{"formula": "tetragonal ZnAcPO", "sg": "P4/nmm, tetragonal", "xc": "PBEsol", "bulk modulus B0 [GPa]": 77}
{"formula": "CuBi4Te7", "sg": "P-3m1", "case": "Ti substituting for Bi (site 2 of 2), 1 in 12", "xc": "rVV10", "ΔE_sub [eV]": -0.81}
{"formula": "tetragonal CaCs₄F₅", "sg": "I4/m, tetragonal", "xc": "r2SCAN+SOC", "N(E) within ~0.2 eV of EF [states/eV per atom]": 0.150}
{"formula": "trigonal ZrCaTeO₆", "sg": "P312, trigonal", "case": "H_O defect, 1 of 18 replaced", "xc": "r2SCAN", "net spin magnetization integrated over the cell [μB]": 1, "max. atomic spin moment ms [μB]": 0.144}
{"formula": "(110)-oriented cubic AlMn surface", "sg": "Pm-3m, cubic", "case": "6.2 Å thin film", "xc": "HSE12s", "N(E) within ~0.2 eV of EF [states/eV per atom]": 0.304, "spin polarization near the Fermi level [%]": -47.12, "max. atomic spin moment ms [μB]": 4.292}
{"formula": "tetragonal Nb₄O₅", "sg": "P4₂/nmc, tetragonal", "case": "Sb_Nb defect, 1 of 16 replaced", "xc": "vdW-DF-cx", "N(E) within ~0.4 eV of EF [states/eV per atom]": 0.347}
{"formula": "tetragonal OsCs₂O₄", "sg": "I-42m, tetragonal", "xc": "LDA", "V/N [Å^3/atom]": 25.4}
{"formula": "(100)-oriented tetragonal Al₂SrTe₄ surface", "sg": "I422, tetragonal", "case": "16.4 Å thin film", "xc": "PBEsol", "calculated E_gap [eV]": 1.61}
{"formula": "tetragonal ordered HgS₀.₅Te₀.₅", "sg": "I-42d, tetragonal", "case": "neutral Te_Hg defect, supercell of 32 atoms", "xc": "HSE06", "remark": "doubtful", "net spin magnetization integrated over the cell [μB]": 0.000}
{"formula": "CaCu2Si", "sg": "P63/mmc", "xc": "PET-OMAD-S (machine-learned potential)", "lowest optical-branch frequency at the BZ center (negative for an imaginary mode) [cm^-1]": 55.67}
{"formula": "L21 CuNi₂Sb", "case": "neutral V_Ni defect, supercell of 32 atoms", "xc": "PBEsol", "N(E) within ~0.4 eV of EF [states/eV per atom]": 0.531}
{"formula": "Ru5Rh", "case": "(100) film, about 12 Å thick ({10-11} on the underlying hexagonal axes)", "xc": "PBEsol", "N(E) within ~0.2 eV of EF [states/eV per atom]": 1.004}
{"formula": "(10-10)-oriented trigonal RhIr₂ surface", "sg": "P-3m1, trigonal", "case": "9.3 Å thin film", "xc": "HISS", "WF [eV]": 5.16}
{"formula": "tetragonal InRh₄TiMg₂", "sg": "P4/mmm, tetragonal", "case": "neutral V_In defect, supercell of 32 atoms", "xc": "HSE06", "N(E) within ~0.4 eV of EF [states/eV per atom]": 0.306}
{"formula": "Ca2Cu2Ga", "case": "(100) film, about 8 Å thick, with Cd for the outermost Ca", "xc": "PBEsol", "WF [eV]": 4.45}
{"formula": "rhombohedral AlSc₄Y₂N₇", "sg": "R-3m, rhombohedral", "xc": "GW (G0W0 from HSE06)", "calculated largest energy gap near the Fermi level [eV]": 0.952, "calculated ε(lowest unoccupied) − ε(highest occupied) [eV]": 0.952}
{"formula": "(110)-oriented orthorhombic AgCa₂ surface", "sg": "Pnma, orthorhombic", "case": "5.3 Å thin film", "xc": "MVS", "WF [eV]": 2.74}
{"formula": "monoclinic PdFeSb₄", "sg": "P2₁/c, monoclinic", "xc": "PBEsol", "bulk modulus B0 [GPa]": 104}
{"formula": "hexagonal SnZr₃Te₈", "sg": "P6₃mc, hexagonal", "case": "neutral V_Zr defect, supercell of 24 atoms", "xc": "LDA", "N(E) within ~0.4 eV of EF [states/eV per atom]": 0.396}
{"formula": "Ta2CoRu3", "sg": "R-3m", "xc": "r2SCAN", "remark": "doubtful: it includes the strain energy of another functional's geometry", "energy of mixing ΔE_mix (reference states: TaCo₂ and TaRu₂, both in space group Fd-3m) [meV per atom]": -3.447}
{"formula": "tetragonal BiCu₂La₃O₈", "sg": "P4mm, tetragonal", "case": "Fe_Cu defect (site 1 of 2), 1 of 4 replaced", "xc": "r2SCAN+rVV10", "remark": "doubtful", "spin polarization near the Fermi level [%]": 12.65, "net spin magnetization integrated over the cell [μB]": 3.046}
{"formula": "tetragonal RhRuSr₂Si₂", "sg": "P-4m2, tetragonal", "case": "neutral V_Si defect, supercell of 24 atoms", "xc": "HSE06", "N(E) within ~0.4 eV of EF [states/eV per atom]": 0.374}
{"formula": "YZrSe3", "sg": "P-1", "case": "neutral Zr vacancy, 30-atom cell", "xc": "PBEsol", "N(E) within ~0.4 eV of EF [states/eV per atom]": 0.298}
{"formula": "InGa2AlP4", "sg": "Pmm2", "xc": "HSE06", "calculated largest energy gap near the Fermi level [eV]": 2.224, "calculated ε(lowest unoccupied) − ε(highest occupied) [eV]": 2.224}